Simulation summary

Task: estimate the r2SCAN+rVV10 result for YAgTe₂ (space group P-42₁m, #113) (remark: without LO-TO splitting).
Answer: ω_max(Γ) 166 1/cm

Task: estimate the DFT-HSE06 result for NaI₂O₄F₃ (space group C2/m, #12) (remark: without LO-TO splitting).
Answer: ω_max(Γ) 890 1/cm

Q: What does DFT-r2SCAN give for molybdic oxide (space group P31c, #159) (remark: without LO-TO splitting)?
A: The ω_max(Γ) is 1013 1/cm.
In experiments on MoO3 (Pnma), the highest zone-centre phonon is 996 cm⁻¹ (298 K, b_u Mo-O1 stretch, infrared spectroscopy).

Task: estimate the DFT-r2SCAN result for hexagonal yttrium oxide sulfide (space group P-3m1, #164) (remark: without LO-TO splitting).
Answer: ω_max(Γ) 469 1/cm

Q: What does r2SCAN+rVV10 give for K₂Li₂Be₃F₁₀ (space group Fdd2, #43) (remark: without LO-TO splitting)?
A: The ω_max(Γ) is 988 1/cm.

Q: What does DFT-r2SCAN give for YCd₂AuSe₄ (space group P-3m1, #164) (remark: without LO-TO splitting)?
A: The ω_max(Γ) is 245 1/cm.

Q: What does r2SCAN+rVV10 give for NbO₂(ClO₂) (space group C2, #5) (remark: without LO-TO splitting)?
A: The ω_max(Γ) is 970 1/cm.

Task: estimate the r2SCAN+rVV10 result for TaOF3 (space group Imm2) (remark: without LO-TO splitting).
Answer: ω_max(Γ) 655 1/cm

Task: estimate the r2SCAN+rVV10 result for CsHgSbSe₃ (space group Cmc2₁, #36) (remark: without LO-TO splitting).
Answer: ω_max(Γ) 216 1/cm

Task: estimate the DFT-HSE06 result for RbHgGeF₆ (space group P-1, #2) (remark: without LO-TO splitting).
Answer: ω_max(Γ) 672 1/cm

Task: estimate the r2SCAN+rVV10 result for lead dichloride (space group Fm-3m, #225) (remark: without LO-TO splitting).
Answer: ω_max(Γ) 185 1/cm

Q: What does r2SCAN+rVV10 give for RbKSe₃ (space group Cmc2₁, #36) (remark: without LO-TO splitting)?
A: The ω_max(Γ) is 254 1/cm.

Task: estimate the DFT-r2SCAN result for iron tetraphosphide (space group P2₁/c, #14) (remark: without LO-TO splitting).
Answer: ω_max(Γ) 529 1/cm

Q: What does DFT-r2SCAN give for NaBaCoH₆ (space group P4/nmm, #129) (remark: without LO-TO splitting)?
A: The ω_max(Γ) is 1892 1/cm.

Task: estimate the DFT-r2SCAN result for Ba₃Te₂O₉ (space group P6₃/mmc, #194) (remark: without LO-TO splitting).
Answer: ω_max(Γ) 770 1/cm

Task: estimate the r2SCAN+rVV10 result for double perovskite Ba₂YSbO₆ (space group Fm-3m, #225) (remark: without LO-TO splitting).
Answer: ω_max(Γ) 770 1/cm